DFT results

| formula | symmetry | case | method | remark | result |
|---|---|---|---|---|---|
| Pd3Mo2 | I4/mmm | - | DFT (r2SCAN) | - | N(E) within ~0.2 eV of EF 0.857 states/eV per atom |
| AgPt4(10-11) surface | R-3m | film 7.2 angstroms in thickness | BEEF-vdW | - | N(E) within ~0.2 eV of EF 1.363 states/eV per atom |
| Ni3CoFe2(10-10) surface | P-3m1 | film 8.5 angstroms in thickness | DFT (r2SCAN) | - | N(E) within ~0.2 eV of EF 0.964 states/eV per atom; spin polarization around the Fermi energy -73.04 %; maximum local spin moment 3.063 Bohr magnetons |
| copper bismuth oxide(100) surface | I4/mmm | film 9.8 angstroms in thickness | DFT (r2SCAN) | - | N(E) within ~0.2 eV of EF 0.157 states/eV per atom |
| MoTa2Ti | Immm | - | DFT (PBEsol) | - | N(E) within ~0.2 eV of EF 1.123 states/eV per atom; avg. Fermi velocity vF 4.071 10⁵ m/s; G_Hill 72.45 GPa; E_VRH 193.0 GPa; VRH Poisson's ratio 0.332; longitudinal wave velocity of the polycrystalline aggregate 4.789 km s⁻¹ |
| In2S2Se | C2/c | - | DFT-LDA | - | N(E) within ~0.2 eV of EF 0.137 states/eV per atom |
| ZrLiSe2 | - | (11-20)-cut slab, approximately 11 Å thick, with Te on the outermost Se sites | vdW-DF-C09 | - | N(E) within ~0.2 eV of EF 0.317 states/eV per atom |
| NbTa4Ti2(010) surface | P-1 | film 18.3 angstroms in thickness | DFT (PBEsol) | - | N(E) within ~0.2 eV of EF 1.483 states/eV per atom |
| GaV4GeC2(11-20) surface | P-6m2 | film 4.4 angstroms in thickness | r²SCAN+D3(BJ) | - | N(E) within ~0.2 eV of EF 0.362 states/eV per atom |
| CeSbTe | - | (001) film, about 9 Å thick, with Se for the outermost Te | DFT (r2SCAN) | - | N(E) within ~0.2 eV of EF 1.710 states/eV per atom; spin polarization around the Fermi energy 95.00 %; maximum local spin moment 0.979 Bohr magnetons |
| Ga2Ir3Fe(101) surface | P4/mmm | film 11.4 angstroms in thickness | optB88-vdW | - | N(E) within ~0.2 eV of EF 0.534 states/eV per atom; spin polarization around the Fermi energy -27.29 %; maximum local spin moment 3.034 Bohr magnetons |
| AlCo3 | P-6m2 | - | MS-PBEl | - | N(E) within ~0.2 eV of EF 0.676 states/eV per atom; avg. Fermi velocity vF 3.257 10⁵ m/s; spin polarization around the Fermi energy -45.61 %; maximum local spin moment 1.829 Bohr magnetons |
| Pt3Pd2Ga | C2/m | (010) surface, 4.2 Å film | DFT (r2SCAN) | - | N(E) within ~0.2 eV of EF 1.536 states/eV per atom |
| La2Mg | P4/mmm | - | r²SCAN+SOC | - | N(E) within ~0.2 eV of EF 1.195 states/eV per atom |
| TaWVC3(11-20) surface | P3m1 | film 7.6 angstroms in thickness | hybrid DFT (HSE06) | - | N(E) within ~0.2 eV of EF 0.305 states/eV per atom |
| WNb3Se8 | Cm | freestanding sheet, number of layers: 1 | rVV10 | - | N(E) within ~0.2 eV of EF 0.619 states/eV per atom |
| ZnPtBa(11-20) surface | P63/mmc | film 6.6 angstroms in thickness | r²SCAN+SOC | - | N(E) within ~0.2 eV of EF 0.433 states/eV per atom |
| Zn3Cu2Au4(001) surface | C2/m | film 11.8 angstroms in thickness | hybrid DFT (HSE06) | doubtful: the k-mesh, or the interpolation on it, may be too coarse | N(E) within ~0.2 eV of EF 0.222 states/eV per atom |
| GaNb4Sb2(101) surface | I4/mcm | film 11.2 angstroms in thickness | DFT (PBEsol) | - | N(E) within ~0.2 eV of EF 0.698 states/eV per atom |
| In4GaAsSb4 | R3m | - | DFT (r2SCAN) | - | N(E) within ~0.2 eV of EF 0.033 states/eV per atom |
| AuSrP | - | (100)-cut slab, thickness ≈ 8 Å, indices referred to the ordered cell | MS1 | - | N(E) within ~0.2 eV of EF 0.350 states/eV per atom |
| V7Si(100) surface | I4/mmm | film 8.4 angstroms in thickness | DFT (r2SCAN) | - | N(E) within ~0.2 eV of EF 1.224 states/eV per atom |
| In2Ba4O(001) surface | I41/amd | film 15.2 angstroms in thickness | HISS | - | N(E) within ~0.2 eV of EF 0.895 states/eV per atom |
| MnMgGe | - | (100)-cut slab, approximately 8 Å thick, with Zn on the outermost Mg sites | DFT-LDA | - | N(E) within ~0.2 eV of EF 0.660 states/eV per atom; spin polarization around the Fermi energy -22.56 %; maximum local spin moment 3.554 Bohr magnetons |
| LaPdAg2In4 | R-3m | (10-10) surface, 6.7 Å film | hybrid DFT (HSE06) | - | N(E) within ~0.2 eV of EF 0.431 states/eV per atom |
| Al5Ni2Pt2Rh(110) surface | P4/mmm | film 6.2 angstroms in thickness | DFT (PBEsol) | - | N(E) within ~0.2 eV of EF 0.437 states/eV per atom |
| SnRu2Mg2 | - | (100)-cut slab, thickness ≈ 10 Å, indices referred to the ordered cell | hybrid DFT (HSE06) | doubtful: the cells may be in different spin or electronic states, so their differences needn't come from the stated change | N(E) within ~0.2 eV of EF 0.514 states/eV per atom |
| AlV3Nb2(10-10) surface | P63/mmc | film 8.4 angstroms in thickness | hybrid DFT (HSE06) | - | N(E) within ~0.2 eV of EF 0.796 states/eV per atom |
| AlCo3Mn2 | Cmmm | - | hybrid DFT (HSE06) | - | N(E) within ~0.2 eV of EF 0.508 states/eV per atom; spin polarization around the Fermi energy -41.42 %; maximum local spin moment 3.453 Bohr magnetons |
| In4CuNi(101) surface | P4/mmm | film 14.3 angstroms in thickness | DFT-LDA | doubtful | N(E) within ~0.2 eV of EF 0.470 states/eV per atom |
| In3HfSc2(101) surface | P4/mmm | film 6.1 angstroms in thickness | r²SCAN+D3(BJ)-ATM | - | N(E) within ~0.2 eV of EF 0.846 states/eV per atom |
| CrV7 | I4/mmm | - | vdW-DF-C09 | - | N(E) within ~0.2 eV of EF 1.603 states/eV per atom |